{"compound": "the Σ17 (530)[001] symmetric tilt grain boundary in diamond-cubic Si", "method": "r2SCAN", "remark": "from thin grains and few k-points, so it can be tenths of an eV off", "calculated electronic band gap [eV]": 0.81}